Simulation summary

The (001) surface of HfGaAl (space group P4/nmm) (14.0 Å film) was studied in HSE, where its work function equals 4.09 eV.
the titanium lead nitride Ti2PbN (space group #166) was studied in r²SCAN, where its lattice constant a equals 3.224 Å, its lattice constant c equals 20.41 Å, its density equals 8.595 g/cm³, its mean distance to the nearest neighbour equals 2.342 Å and its mean distance from Pb to its 12 nearest neighbours equals 3.137 Å.
Te-site I (ITe) (next to 1 Cd, 1 Hg and 2 Mg) in magnesium cadmium mercury telluride Mg2CdHgTe4 (space group #38) (1 of 16 replaced) was studied in GGA-PBEsol, where its substitution energy equals 0.29 eV.
Ga-site Al (AlGa) (site 1 of 2) in indium gallium phosphide InGa6P7 (space group #146) (Al doping level: 16.7%) was studied in r²SCAN, where its calculated widest gap near the Fermi level equals 1.929 eV and its calculated gap between filled and empty levels equals 1.929 eV.
The (010) surface plane of magnesium mercury sulfide MgHgS2 (space group #8) (3.8 Å thick film) was studied in HISS (remark: doubtful: it includes the strain energy of another functional's geometry), where its surface energy equals 0.32 J/m².
A neutral Rh antisite on the La site (RhLa) in intermetallic CaLaRh2 (space group #123) (supercell size: 32 atoms) was studied in MS-PBEl, where its density of states within about 0.4 eV of the Fermi level equals 0.573 states/eV per atom.
Within SevenNet-l3i5 (machine-learned potential), intermetallic Y6Mg3ZnGa2 (space group #8) is found to have a formation energy of -0.34 eV per atom.
Within r²SCAN, intermetallic Ta5Nb3 (space group #123) is found to have a lattice constant a of 3.304 Å, a lattice constant c of 13.23 Å, a density of 13.61 g/cm³, a mean distance to the nearest neighbour of 2.857 Å and a shortest distance between two atoms of 2.856 Å.
Within r²SCAN, the platinum nickel germanide Pt5NiGe4 (space group #38) is found to have a density of states within about 0.4 eV of the Fermi level of 0.398 states/eV per atom.
Within mTASK, O-site H (HO) (site 2 of 2) in PdSO4 (space group #15) (1 of 32 replaced) is found to have a net spin moment of the cell of 0.999 μB and a largest spin moment on one atom of 0.636 μB.
Li-site Al (AlLi) in lithium nickel phosphide LiNi2P2 (space group #139) (1 of 5 replaced) was studied in WC (remark: doubtful: it includes the strain energy of another functional's geometry), where its substitution energy equals 1.37 eV.
Neutral Li at an interstitial site (Li_{i}) in gallium aluminum sulfide GaAlS3 (space group #62) (40-atom supercell, referenced to the pure elements) was studied in optB86b-vdW (remark: doubtful: it includes the strain energy of another functional's geometry), where its formation energy equals -0.50 eV.
The (100) surface plane of indium gallium aluminum phosphide InGa3Al2P6 (space group #5) (17.6 Å thick film) was studied in r²SCAN+D3(BJ)-ATM, where its surface energy equals 1.09 J/m².
Within BEEF-vdW, intermetallic Ti6CuAl2 (space group #189) is found to have a volume of 16.5 Å³ per atom.
Within LDA, Pd2Te2SeS (100) (space group #4) (18.3 Å thick film) is found to have a density of states within about 0.2 eV of the Fermi level of 0.342 states/eV per atom.
The neutral C vacancy (VC) (site 4 of 4) in hafnium zirconium carbide Hf4Zr3C7 (space group #166) (42-atom supercell, referenced to the pure elements) was studied in GGA-PBEsol, where its formation energy equals 1.02 eV.
Within r²SCAN, Cd substituting for Ca in CaHfNi2 (space group P4/mmm) (12.5% Cd) is found to have a density of states within about 0.4 eV of the Fermi level of 0.599 states/eV per atom.
Ir-site Zn (ZnIr) in A15 IrTi3 (1 of 8 replaced) was studied in PET-OMat-S (machine-learned potential), where its substitution energy equals 1.99 eV.
Within r²SCAN+SOC, intermetallic Y4Au3Zn (110) (space group #123) (5.0 Å thick film) is found to have a work function of 3.39 eV.
Within MS2, Sr2SnPbH12 (space group R-3) is found to have an onset of strong absorption (10 per μm) of 2.533 eV, a reflectance at 589 nm of 22.11 %, a refractive index at 589 nm of 2.772, an extinction coefficient at 589 nm of 0.082, a refractive index at 193 nm of 1.729 and an extinction coefficient at 193 nm of 1.704.
Within r²SCAN+rVV10, Ca2Na4Ge2ICl11 (space group #1) (middle pair) is found to have an interaction energy of the pair (negative for attraction) of -0.036 eV.
Experimentally, OsSi (P213) has a band gap of 0.34 eV (cubic FeSi type, 300 K). B20 OsSi was studied in LDA, where its calculated band gap equals 0.48 eV.
The (010) surface plane of strontium copper manganese selenide SrCuMnSe3 (space group #11) (7.8 Å thick film) was studied in HISS, where its calculated band gap equals 0.00 eV.
Within HISS, Te-site As (AsTe) (next to 3 Ti) in titanium platinum telluride TiPtTe4 (space group #164) (1 of 16 replaced) (remark: doubtful) is found to have a density of states within about 0.4 eV of the Fermi level of 0.133 states/eV per atom.
Within r²SCAN, the (100) surface plane of yttrium palladium silicide YPd2Si (space group #62) (3.6 Å thick film) is found to have a work function of 3.95 eV.
Within r²SCAN, intermetallic Ti3CuGa3 (100) (space group #12) (9.8 Å thick film) is found to have a surface energy of 2.25 J/m².
A thin (110)-oriented layer of intermetallic CoPt2Cu (approximately 8 Å thick) was studied in GGA-PBEsol, where its lattice constant a equals 3.820 Å, its lattice constant b equals 7.187 Å, its mean distance to the nearest neighbour equals 2.546 Å and its height between the outermost atoms equals 5.708 Å.
Mn-site Fe (FeMn) (site 2 of 2) in manganese gallium germanide Mn6GaGe (space group #187) (1 of 18 replaced) was studied in HSE, where its density of states within about 0.4 eV of the Fermi level equals 0.395 states/eV per atom, its spin polarisation near the Fermi level equals -29.70 %, its net spin moment of the cell equals 59.22 μB and its largest spin moment on one atom equals 3.489 μB.
Within r²SCAN+D3(BJ), the yttrium indium iodide YInI6 (space group #5) is found to have an electron effective mass of 1.26 electron masses.
Within LAK, the rubidium calcium chloride RbCaCl3 (space group #127) is found to have a calculated band gap of 5.83 eV.
Ni2Ba6SiO7 (space group #1) (two solute atoms far from each other) was studied in HSE, where its shortest distance between the two Si atoms equals 2.253 Å.
As measured, NbB2 (P6/mmm) has a = 3.085, c = 3.311 Å (C32, B-rich). hexagonal NbB2 was studied in r²SCAN, where its lattice constant a equals 3.102 Å and its lattice constant c equals 3.323 Å.